Computed values

formula; symmetry; case; functional; remark; result
atomic Al adsorbed on Co(0001); -; -; RPBE//rev-vdW-DF2; the same calculation in rev-vdW-DF2 missed its lab check; formation energy (against Al(s)) 0.01 eV
hydrogen interstitial in a-In2O3; -; charge -1, hydroxyl O bonded to In at 2.16, 2.22 and 2.53 Å, next O at 1.57 Å from H; r²SCAN; "a learned potential made the glass; this method's wavenumbers just missed their lab check"; "harmonic O-H stretch wavenumber 2877 cm-1; O-H bond length 1.006 Å; Bader charge of H 0.62 e"
Au; Fm-3m; substitutional Fe impurity (Fe_Au); RPBE + defect scattering theory; "spin-orbit coupling would change it; the functionals differ widely"; residual resistivity in the dilute limit 6.33 μΩ cm per at.%
one Sn atom on free-standing monolayer 1H-TaS2 with one Ta vacancy; -; -; RPBE on rev-vdW-DF2 geometries; "not checked against measurements; a trap on the path costs more to leave; leaving the opening costs more"; barrier to pass through the sheet from where it lands 0.62 eV